Q: What does revPBE give for Ca2CdGe (Fmmm) (+1% uniaxial strain along [001])?
A: The volume is 26.9 Å³ per atom.

Task: estimate the DFT (PBEsol) result for ordered Hf0.5Zr0.5 (P-6m2) (at 3 GPa).
Answer: volume 21.5 Å³ per atom